crystal  space group  case  theory  remark  result
RbBaScSi₃O₉  P2₁/c  fluorine replacing oxygen (F_O), Wyckoff site 4e at 0.1, 0.71, 0.0, growth conditions giving the lowest defect formation energy  r2SCAN with HSE06 band edges  -  formation energy at the VBM for charge state +1 -3.34 eV; formation energy at the VBM for charge state -1 6.91 eV
MgSeO₄ (magnesium selenate)  Cmcm  nitrogen replacing oxygen (N_O), at (x, y, z) = (0.25, 0.47, 0.25), Wyckoff 8g  HSE  further charges may be stable  acceptor ionization energy (-1/0) 2.93 eV; E_c − ε(-1/0) 2.42 eV